First-principles data

* intermediate in the aqueous cleavage of the Si-H bond of SiH-H on an edge of a ten-atom cage cut from silicon and capped with H, as on a (100) face (a cluster model of silicon) by HF2⁻ with NH4⁺, 3 further explicit waters, etchant at 1 mol/L, its parts already together, associative path; at this point: adduct: ωB97M-V/SMD//B3LYP-D4 WBI(Si–H_leaving) 0.91, IAO charge on the central Si atom 0.59 e, intrinsic atomic orbital (IAO) charge of the departing hydrogen -0.16 e, bond order (Wiberg) of the new Si–F linkage 0.30